First-principles data

| formula | case | method | remark | result |
|---|---|---|---|---|
| amorphous HfO2 and amorphous SiO2 between TiN(001) electrodes with 1.7 more O per nm² | Si atom (bonded to 5 O at 1.63 to 1.81 Å; bonded to the added O; 3.8 Å into the amorphous SiO2 from the electrode's outer plane) at interstitial O (2.0 Å into the amorphous SiO2 from the electrode's outer plane) in a stack | LAK ΔSCF on r²SCAN geometries | atoms' shifts narrowly missed their lab check; one small model of the interface; the oxide's binding energies are probably too high | Si 2p core-level binding energy referenced to EF and calibrated against one experimental peak 103.15 eV |
| model of the nitrided Si(110)–SiO2 interface | mean line of the regular Si atoms inside the Si in a stack | r²SCAN ΔSCF on HSE06 geometries | one small model of the interface | XPS binding energy of Si 2p with respect to the silicon valence band edge, calibrated to a single experimental line 99.26 eV |
| La-doped HfO2/SiO2 dielectric stack on the (001) surface of silicon | mean line of the regular Si atoms inside the amorphous SiO2 on the channel's upper face in a stack | r²SCAN ΔSCF on HSE06 geometries | one small model of the interface; includes this model's interface dipole | XPS binding energy of Si 2p with respect to the silicon valence band edge, calibrated to a single experimental line 103.16 eV |